Calculated properties

According to HSEsol, the (0 0 1) monoclinic HfO₂ surface in P2₁/c, #14 (film 7.8 angstroms in thickness) (remark: doubtful: the cells may differ in a second way, such as a distortion that only some of them made, so their differences needn't come from the stated change) has an ionization potential of 8.38 eV.
According to SevenNet-0 (machine-learned potential), BaCu2O2 in I41/amd has a formation enthalpy of -1.38 eV atom⁻¹.
Experimentally, TiC (Fm-3m) has a mean surface energy of 1.19 J/m² (polycrystal). According to LDA, the (1 1 0) rock-salt TiC surface in Fm3̄m, #225 (film 9.2 angstroms in thickness) (remark: doubtful: it includes the strain energy of another functional's geometry) has a γ_surf of 4.08 J m-2.
At the r²SCAN level, the (0 0 1) WTiO₄ surface in P2₁/c, #14 (film 9.9 angstroms in thickness) (remark: doubtful: it includes the strain energy of another functional's geometry) shows a γ_surf of 0.86 J m-2.
According to WC, the (1 1 0) AuIn₄ surface in Ccce, #68 (film 5.6 angstroms in thickness) (remark: doubtful) has an electronic density of states near the Fermi level (within about 0.2 eV) of 0.554 states/eV per atom.
Experimentally, Ge (Fd-3m) has a surface energy of 1.06 J/m² ({111} implied). According to revPBE, the (0001) Ge surface in P6₃/mmc, #194 (film 17.4 angstroms in thickness) (remark: doubtful: it includes the strain energy of another functional's geometry) has a γ_surf of 0.27 J m-2.
According to GGA-PBE, PtCoO2 in R-3m (remark: doubtful) has an electronic density of states near the Fermi level (within about 0.2 eV) of 0.172 states/eV per atom and a mean carrier speed at the Fermi energy of 6.019 10⁵ m/s.
At the r²SCAN level, the point defect Vac_O⁰ (site 4 of 4) in MgZn₂O₃ in Pmm2, #25 (24-atom simulation cell) shows an average outward movement of the atoms coordinating the defect site of -0.087 Å and a maximum host-atom displacement of 0.213 Å.
According to LDA, Cl substituting for I in Hg2AsI in R3m (1 in 7) has a substitutional energy of -0.02 eV.
According to BLYP, the (0 1 0) AuCu₄Al₅ surface in Cm, #8 (film 6.2 angstroms in thickness) (remark: doubtful: it includes the strain energy of another functional's geometry) has a γ_surf of 0.81 J m-2.
At the GGA-PBEsol level, Rh₂P in Fm3̄m, #225 shows a formation enthalpy of -0.81 eV atom⁻¹.
According to rev-vdW-DF2, a sheet of GaAlO3 in R3m (2 layers) has an average nearest-neighbor distance ⟨dNN⟩ of 1.835 Å, a thickness between the outermost atoms of 11.35 Å and a mean interlayer spacing ⟨d⟩ of 6.933 Å.